Calculated properties

| formula | symmetry | case | observed | functional | remark | result |
|---|---|---|---|---|---|---|
| GeSiTe<sub>3</sub> | C2 | temperature: 300 | - | Boltzmann equation in r2SCAN+rVV10 | relaxed again to a volume 9% smaller than its try's | r2SCAN BTE lattice thermal conductivity at 300 K, averaged over x, y and z 0.76 W/(m·K); smallest principal value of the lattice thermal conductivity tensor at 300 K from the Boltzmann transport equation with r²SCAN 0.52 W/(m·K); lattice thermal conductivity anisotropy ratio κ<sub>max</sub>/κ<sub>min</sub> at 300 K (BTE, r2SCAN) 1.85; mean relative phonon linewidth at 300 K (BTE, r2SCAN) 1.77 %; fractional contribution of intermode tunnelling to κ<sub>ph</sub> at T = 300 K from the phonon Boltzmann equation in r2SCAN 7.03 % |
| Mg2HgZnSb4 | P21 | temperature: 300 | - | Boltzmann equation in r2SCAN | - | r2SCAN BTE lattice thermal conductivity at 300 K, averaged over x, y and z 0.63 W/(m·K); smallest principal value of the lattice thermal conductivity tensor at 300 K from the Boltzmann transport equation with r²SCAN 0.58 W/(m·K); lattice thermal conductivity anisotropy ratio κ<sub>max</sub>/κ<sub>min</sub> at 300 K (BTE, r2SCAN) 1.19; mean relative phonon linewidth at 300 K (BTE, r2SCAN) 4.90 %; fractional contribution of intermode tunnelling to κ<sub>ph</sub> at T = 300 K from the phonon Boltzmann equation in r2SCAN 18.89 % |
| AlSiS | R-3m | temperature: 300 | - | Boltzmann equation in r2SCAN+D4 | - | r2SCAN BTE lattice thermal conductivity at 300 K, averaged over x, y and z 29.28 W/(m·K); vdW-corrected r2SCAN phonon thermal conductivity κ<sub>ph</sub> in the direction of poorest heat conduction at 300 K 3.42 W/(m·K); lattice thermal conductivity anisotropy ratio κ<sub>max</sub>/κ<sub>min</sub> at 300 K (BTE, r2SCAN) 12.35; mean phonon Γ/ω (r2SCAN+vdW, 300 K) 0.5 %; fractional contribution of intermode tunnelling to κ<sub>ph</sub> at T = 300 K from the phonon Boltzmann equation in r2SCAN 0.24 % |
| DyCsSb<sub>2</sub>Te<sub>5</sub> | Pnma | temperature: 300 | - | Boltzmann equation in r2SCAN+rVV10 | - | r2SCAN BTE lattice thermal conductivity at 300 K, averaged over x, y and z 0.54 W/(m·K); smallest principal value of the lattice thermal conductivity tensor at 300 K from the Boltzmann transport equation with r²SCAN 0.33 W/(m·K); lattice thermal conductivity anisotropy ratio κ<sub>max</sub>/κ<sub>min</sub> at 300 K (BTE, r2SCAN) 2.92; mean phonon Γ/ω (r2SCAN+vdW, 300 K) 4.1 %; relative coherence contribution to the lattice thermal conductivity at 300 K (dispersion-corrected r2SCAN) 33 % |
| cubic Y2O3 | Ia-3 | temperature: 300, grain: 20 | thermal conductivity = 14 W/(m K) (293 K) | Boltzmann equation in r2SCAN | - | r2SCAN BTE lattice thermal conductivity at 300 K, averaged over x, y and z 13.29 W/(m·K); smallest principal value of the lattice thermal conductivity tensor at 300 K from the Boltzmann transport equation with r²SCAN 13.29 W/(m·K); lattice thermal conductivity anisotropy ratio κ<sub>max</sub>/κ<sub>min</sub> at 300 K (BTE, r2SCAN) 1.00; mean relative phonon linewidth at 300 K (BTE, r2SCAN) 1.26 %; fractional contribution of intermode tunnelling to κ<sub>ph</sub> at T = 300 K from the phonon Boltzmann equation in r2SCAN 6.66 %; mean phonon thermal conductivity κ<sub>ph</sub> at 300 K and 20 nm grain size calculated with the r2SCAN functional 3.8 W/(m·K) |
| Al<sub>6</sub>As<sub>4</sub>O<sub>15</sub> | P-1 | temperature: 300 | - | Boltzmann equation in r2SCAN | - | r2SCAN BTE lattice thermal conductivity at 300 K, averaged over x, y and z 12.68 W/(m·K); mean fractional phonon linewidth ⟨Γ/ω⟩ at T = 300 K from r²SCAN 1.1 %; fractional contribution of intermode tunnelling to κ<sub>ph</sub> at T = 300 K from the phonon Boltzmann equation in r2SCAN 4.61 % |
| 2H-ScCuO<sub>2</sub> | - | temperature: 300 | - | Boltzmann equation in r2SCAN | - | r2SCAN BTE lattice thermal conductivity at 300 K, averaged over x, y and z 24.18 W/(m·K); smallest principal value of the lattice thermal conductivity tensor at 300 K from the Boltzmann transport equation with r²SCAN 20.40 W/(m·K); lattice thermal conductivity anisotropy ratio κ<sub>max</sub>/κ<sub>min</sub> at 300 K (BTE, r2SCAN) 1.55; mean relative phonon linewidth at 300 K (BTE, r2SCAN) 1.51 %; fractional contribution of intermode tunnelling to κ<sub>ph</sub> at T = 300 K from the phonon Boltzmann equation in r2SCAN 0.86 % |
| TaAu<sub>3</sub>Te<sub>4</sub> | P-43m | temperature: 300 | - | Boltzmann equation in r2SCAN+rVV10 | - | r2SCAN BTE lattice thermal conductivity at 300 K, averaged over x, y and z 1.82 W/(m·K); smallest principal value of the lattice thermal conductivity tensor at 300 K from the Boltzmann transport equation with r²SCAN 1.82 W/(m·K); lattice thermal conductivity anisotropy ratio κ<sub>max</sub>/κ<sub>min</sub> at 300 K (BTE, r2SCAN) 1.00; mean relative phonon linewidth at 300 K (BTE, r2SCAN) 3.05 %; fractional contribution of intermode tunnelling to κ<sub>ph</sub> at T = 300 K from the phonon Boltzmann equation in r2SCAN 2.70 % |